Computed values

Task: estimate the PBE+D3(BJ) result for trigonal HfWS₂Se₂ in P3m1, no. 156 (2 GPa).
Answer: cell volume per atom 19.7 Å³/atom

Task: estimate the LDA result for trigonal GaB₅N₃P₃ in P3m1, no. 156.
Answer: cell volume per atom 9.5 Å³/atom

Task: estimate the PET-OMat-S (machine-learned potential) result for orthorhombic ordered Mg₀.₂₅Cd₀.₂₅Zn₀.₅O in Amm2, no. 38 (-0.8% uniaxial strain parallel to [010]).
Answer: cell volume per atom 14.0 Å³/atom

Q: What does PET-OMAD-S (machine-learned potential) give for hexagonal Hf₄AlN₃ in P6₃/mmc, no. 194 (biaxially strained by +0.5% in the (0001) plane)?
A: The cell volume per atom is 13.5 Å³/atom.

Q: What does GGA-PBE give for monoclinic Pr₂Mn₃Ge₄ in P2₁/c, no. 14?
A: The cell volume per atom is 19.2 Å³/atom.

Q: What does GGA-PBE give for rhombohedral LuMnNi₄In₂ in R3̄m, no. 166 (biaxially strained by -0.8% in the (0001) plane)?
A: The cell volume per atom is 15.1 Å³/atom.

Task: estimate the SevenNet-0 (machine-learned potential) result for Ge3C in C2/m (-2% biaxial strain in the (010) plane).
Answer: cell volume per atom 17.0 Å³/atom

Q: What does SevenNet-0+D3(BJ) (machine-learned potential) give for orthorhombic La₂NBr₃ in Ibam, no. 72 (3 GPa)?
A: The cell volume per atom is 24.9 Å³/atom.